First-principles data

Q: What does PBEsol+DMFT give for full-Heusler Fe2GeTi (space group #225)?
A: The largest persistent d-electron local moment in the paramagnet is 0.074 Bohr magnetons and the largest instantaneous d-shell magnetic moment is 1.636 Bohr magnetons.

Task: estimate the PBEsol+DMFT result for LaO4SrV (space group #42).
Answer: largest persistent d-electron local moment in the paramagnet 1.870 Bohr magnetons and largest instantaneous d-shell magnetic moment 2.124 Bohr magnetons

Q: What does PBEsol+DMFT give for Cl12NiTa2 (space group #2)?
A: The largest persistent d-electron local moment in the paramagnet is 1.867 Bohr magnetons and the largest instantaneous d-shell magnetic moment is 1.905 Bohr magnetons.

Task: estimate the PBEsol+DMFT result for Co4Ni (space group #71) (ε_biax = -1% in the (100) plane).
Answer: largest persistent d-electron local moment in the paramagnet 0.755 Bohr magnetons, largest instantaneous d-shell magnetic moment 1.602 Bohr magnetons and quasi-particle mass in units of the bare band mass 2.107

Q: What does PBEsol+DMFT give for LuNOV (space group #123) (ε_biax = +4.5% in the (001) plane)?
A: The largest persistent d-electron local moment in the paramagnet is 2.835 Bohr magnetons and the largest instantaneous d-shell magnetic moment is 2.933 Bohr magnetons.

Task: estimate the PBEsol+DMFT result for layered perovskite MoO4Sr2 (uniaxially strained by +2% along [001]).
Answer: largest persistent d-electron local moment in the paramagnet 0.766 Bohr magnetons, largest instantaneous d-shell magnetic moment 1.825 Bohr magnetons and quasi-particle mass in units of the bare band mass 1.897

Q: What does PBEsol+DMFT give for H6NiPdRb2 (space group #164)?
A: The largest persistent d-electron local moment in the paramagnet is 0.043 Bohr magnetons and the largest instantaneous d-shell magnetic moment is 0.973 Bohr magnetons.

Q: What does PBEsol+DMFT give for orthorhombic CoGeMn (sheared by +3.38% between the [100] and [001] axes)?
A: The largest persistent d-electron local moment in the paramagnet is 3.005 Bohr magnetons and the largest instantaneous d-shell magnetic moment is 3.278 Bohr magnetons.

Task: estimate the PBEsol+DMFT result for V6N (space group P-31m) (on the lattice of Mn6N).
Answer: largest persistent d-electron local moment in the paramagnet 0.197 Bohr magnetons, largest instantaneous d-shell magnetic moment 1.815 Bohr magnetons and quasi-particle mass in units of the bare band mass 1.264

Q: What does PBEsol+DMFT give for CsMnCl3 (space group Pm-3m) (-3% biaxial strain in the (001) plane)?
A: The largest persistent d-electron local moment in the paramagnet is 4.828 Bohr magnetons and the largest instantaneous d-shell magnetic moment is 4.845 Bohr magnetons.

Task: estimate the PBEsol+DMFT result for Al2Co4CrOs (space group #166).
Answer: largest persistent d-electron local moment in the paramagnet 2.785 Bohr magnetons and largest instantaneous d-shell magnetic moment 3.211 Bohr magnetons

Task: estimate the PBEsol+DMFT result for CuFePb (space group #129) (at the lattice parameters of CuFeSb).
Answer: largest persistent d-electron local moment in the paramagnet 1.913 Bohr magnetons and largest instantaneous d-shell magnetic moment 2.360 Bohr magnetons